DFT results

[DFT-PBEsol] Te, slab model of the (10-11) surface, about 15 Å thick, with Se for the outermost Te: mean distance to the nearest neighbour = 2.750 Å, height between the outermost atoms = 15.09 Å, distance from a replaced site to the nearest atom of the rest of the film = 2.406 Å